{"formula": "La2Cu2Al3Ga3", "sg": "C2, #5", "xc": "MACE-MPA-0 (machine-learned potential)", "bulk elastic modulus [GPa]": 74}
{"formula": "Sr4FePtO8", "sg": "Cmmm", "xc": "r2SCAN-L", "theoretical energy gap [eV]": 0.00}
{"formula": "tricopper silicide", "sg": "Pmmn, #59", "case": "point defect Ag(Cu) (site 1 of 2), 1 in every 24 substituted", "xc": "DFT-r2SCAN", "substitution energy E_sub [eV]": 0.85}
{"formula": "Y2Sc3In3N8", "sg": "P-4m2, #115", "case": "neutral point defect Y(In) (site 3 of 3), 32-atom host supercell, chemical potentials taken from the elemental phases", "xc": "SCAN+rVV10", "remark": "doubtful: it includes the strain energy of another functional's geometry", "formation enthalpy [eV]": -4.32}
{"formula": "Ga2Al5N7", "sg": "Imm2, #44", "case": "point defect C(N) (site 2 of 4), 7.14% C doping", "xc": "TASK", "total spin moment per cell [Bohr magnetons]": 1, "largest local magnetic moment (spin contribution) [Bohr magnetons]": 0.366}
{"formula": "(110) InAlS2 surface", "sg": "C2/m, #12", "case": "slab thickness = 5.1 Å", "xc": "DFT-r2SCAN", "remark": "doubtful: it includes the strain energy of another functional's geometry", "γ_surf [J/m²]": 0.22}
{"formula": "hexagonal hafnium diboride", "case": "point defect Ta(Hf), 1 in every 8 substituted", "xc": "DFT-HSE06", "N(E) within ~0.4 eV of E_F [states/eV per atom]": 0.120}
{"formula": "Sr2Pt3AuAs4", "sg": "P-4m2", "case": "neutral Sr-on-Pt antisite (4-fold site), 40-atom cell", "xc": "HSEsol", "N(E) within ~0.4 eV of E_F [states/eV per atom]": 0.265}